DFT results

Compound; Case; Functional; Remark; Result
adsorbed CH2NH2 on silicon-terminated MoSi2(10-11) (hexagonal polymorph); -; optB88-vdW//rev-vdW-DF2; "the same calculation in rev-vdW-DF2 missed its lab check; the surface itself rearranges"; formation energy (against CH4(g), NH3(g) and H2(g)) 0.26 eV
unsupported 12-cation-layer Hf0.5Zr0.5O2 (001) slab cleaved from the tetragonal P42/nmc phase; Miller indices referred to a 3.6 × 3.6 × 5.2 Å cell, alternating Hf and Zr planes, clean surface; one-shot HSE06 on r²SCAN+rVV10 orbitals and geometries; "not checked against measurements; the k-mesh can miss a band edge"; electron affinity (from the bulk band edge, mean of both faces) 2.98 eV